Calculated properties

formula & symmetry & system & method & remark & result \\
\hline
R3m InGaZnO₄ with 11.1% of the Ga atoms replaced by W (1.4×10²¹ cm⁻³) & - & non-SOC calculation, crystal with distinct Ga and Zn layers, ordered array of charge-neutral dopants, local symmetry C_s, undoped lattice constants from r2SCAN & HSE06 on r2SCAN geometries & not checked against measurements; another form is close in energy, and other methods may prefer it & ε_F − ε_c for the undoped host with a jellium background at matched electron concentration 1.374 eV \\
monoclinic hafnium dioxide & P2₁/c, no. 14 & Ta substituting for Hf, total magnetic moment 1 μB for q = 0 and 2 μB for q = -1 & DFT-r2SCAN & - & configuration-coordinate difference ΔQ between the q = 0 and q = -1 equilibrium geometries 1.44 amu^½ Å; peak atomic displacement for the 0/-1 charge-state pair 0.10 Å \\
amorphous Si₂N₂O network & - & reaction Si-O + H2O → Si-OH + H-O of one molecule with one Si-O bond, one site picked for a low-lying TS, d(Si–O) = 1.63 Å, ∠Si–O–Si = 120°, attacked Si bound to 3 O + 1 N, leaving O to 2 Si & r2SCAN on r2SCAN+rVV10 geometries & barely checked against measurements; a learned potential made the glass; probably about 0.2 eV too low, to judge by coupled cluster on molecules; the attacked bond doesn't fully break & E(TS) − E(free molecule) − E(empty glass) 0.12 eV; energy barrier relative to the most stable pre-reaction complex at the bond 0.55 eV \\
reaction HCl* + O* → OH* + Cl* on Si-terminated C49-TiSi2(021) (axes a < c < b) & - & - & r2SCAN+rVV10//rev-vdW-DF2 & not checked against measurements & reaction energy with each species adsorbed separately -1.54 eV \\